Simulation summary

[r2SCAN+SOC] antiperovskite BPbSc3 (remark: The undoped crystal's own electrons and holes change the coefficient by 10 μV/K or more up to 10²¹ per cm³ at 300 K, up to 10²¹ at 600 K and up to 10²¹ at 900 K, and the second set's often at heavier doping and lower temperature too. Those values hang on the overlap, and on giving electrons and holes the same relaxation time. r2SCAN can close a real gap. HSE06 gives these bands no gap): thermoelectric power of the undoped crystal at 300 K with density-of-states scattering = 25 uV/K, thermoelectric power of the undoped crystal at 600 K with density-of-states scattering = 24 uV/K, thermoelectric power of the undoped crystal at 900 K with density-of-states scattering = 28 uV/K